DFT results

## Nb₂B [Cmcm]
r2SCAN results
magnetization M: 0.00 μ_B/atom

## Ca₂LaGeN [P4/mmm]
r2SCAN results
magnetization M: 0.00 μ_B/atom

## Hg2AlPSe2 [Cc]
HSE06 results
magnetization M: 0.00 μ_B/atom

## MgNi [P4/mmm]
r2SCAN results
magnetization M: 0.00 μ_B/atom

## NiGaGe [F4̄3m]
PBEsol results
magnetization M: 0.00 μ_B/atom

## FeNiCuGe [Pmmm]
r2SCAN results
magnetization M: 0.00 μ_B/atom

## HgTi₂Si₂N₅ [R3̄m]
PBEsol results
magnetization M: 0.00 μ_B/atom

## Ba3Si2O4Te3 [R3m]
r2SCAN results
magnetization M: 0.00 μ_B/atom